First-principles data

With r2SCAN meta-GGA, we obtain for Y5Ge3 (space group No. 193) a DOS near E_F (about ±0.4 eV) of 0.525 states/eV per atom.
With r2SCAN meta-GGA, we obtain for neutral hydrogen at an interstitial site in Cr3As (space group No. 223) (32-atom supercell) a DOS near E_F (about ±0.4 eV) of 0.822 states/eV per atom.